Q: What does DFT-r2SCAN give for NiAgCuAl (Pmmm) (+1% biaxial strain in the (001) plane)?
A: The atomic volume is 13.3 Å^3/atom.

Q: What does DFT (LDA) give for HfCl4 (P2/c) (+2% biaxial strain in the (001) plane, other dimensions held) (remark: doubtful)?
A: The effective mass of electrons is 2.67 m0.

Task: estimate the MACE-MPA-0 (machine-learned potential) result for C6H28N6S6Pb2 (P-1).
Answer: ΔEf -0.33 eV per atom

Task: estimate the DFT-HSE06 result for SnSeTe (I212121).
Answer: density ρ 4.850 g cm⁻³, nearest-neighbor distance averaged over all atoms 2.618 Å, unit cell dimension a 6.247 Å, unit-cell edge length b 6.590 Å and avg. NN distance at the Sn site (4 neighbors) 2.651 Å

Task: estimate the DFT-HSE06 result for KZn2I5 (C2).
Answer: avg. NN distance at the K site (14 neighbors) 4.455 Å

Q: What does vdW-DF3-opt1 give for CS2 (Pbcn) (at 2 gigapascals)?
A: The atomic volume is 20.9 Å^3/atom.

Q: What does MACE-MPA-0 (machine-learned potential) give for Sr2CaO2I2 (C2/m)?
A: The ΔEf is -2.46 eV per atom.

Q: What does DFT-PBEsol give for Mg2SnSiAs4 (I-4) (+1% (100) biaxial strain)?
A: The atomic volume is 25.7 Å^3/atom.

Task: estimate the DFT-PBEsol result for trirutile-type MgBi2O6.
Answer: atomic volume 12.8 Å^3/atom

Task: estimate the rSCAN result for TiSi2O6 (C2) (+5.4% [001]/[010] shear strain) (remark: doubtful).
Answer: effective mass of electrons 6.93 m0

Task: estimate the PET-MAD-S 1.6 (machine-learned potential) result for ScZr2Rh4Zn (R-3m) (-1.5% (11-20) biaxial strain).
Answer: atomic volume 16.0 Å^3/atom

Task: estimate the PET-OMAD-S (machine-learned potential) result for ZrGe2 (P6222).
Answer: ΔEf -0.63 eV per atom

Q: What does DFT-PBEsol give for HgMg2Te3 (Imm2) (remark: without LO-TO splitting)?
A: The maximum zone-center phonon frequency (no LO-TO splitting) is 251 1/cm.

Q: What does PBEsol+SOC give for CrCu2ZnN (P4/mmm)?
A: The magnetic moment per atom is 0.26 μB/atom.

Task: estimate the DFT-HSE06 result for Au4Ag3 (Immm).
Answer: atomic volume 17.6 Å^3/atom

Q: What does DFT-r2SCAN give for Fe4Ni2AlGa (P-4m2)?
A: The DOS within ~0.2 eV of EF is 0.464 states/eV per atom, the near-EF spin polarization is -15.15 % and the largest atomic spin magnetic moment is 2.850 Bohr magnetons.